crystal & symmetry & case & functional & remark & result \\
\hline
Co$_{3}$NiSi$_{8}$ & I4/mmm & uniaxial strain ε = +0.75% along [110] & DFT-PBE & - & volume 13 Å³/atom \\
Nb4N5 & I4/m & - & DFT (LDA) & - & density of states within about 0.2 eV of the Fermi level 0.216 states/eV per atom \\
HfSi$_{4}$C$_{5}$ & P3m1 & - & GFN1-xTB (tight binding) & - & volume 12 Å³/atom \\
Ce2LaO3 & P-3m1 & - & DFT-PBEsol & - & volume 15 Å³/atom \\
As2Sb2S3Se3 & R3m & at 1 GPa & PBE+D3(BJ) & - & electron effective mass 0.55 m_e \\
Co$_{3}$NiC$_{2}$ & Pm & (001)-plane biaxial strain: +2.4%, cell clamped out of plane & DFT-PBEsol & doubtful & energy relative to the unstrained cell 17.97 meV/atom \\
PdCoGe & P6$_{3}$/mmc & - & MACE-MPA-0 (machine-learned potential) & not the ground state & elastic constant C11 124.6 GPa; elastic constant C12 299.2 GPa; elastic constant C13 99.21 GPa; elastic constant C33 266.3 GPa; elastic constant C44 21.13 GPa \\
BiBa2NbO6 & P4/mmm & - & MACE-MPA-0 (machine-learned potential) & - & shear modulus (Hill average) 49.60 GPa; Young's modulus (Hill average) 128.7 GPa; elastic constant C11 215.6 GPa; elastic constant C12 53.24 GPa; elastic constant C13 51.00 GPa; elastic constant C33 210.0 GPa \\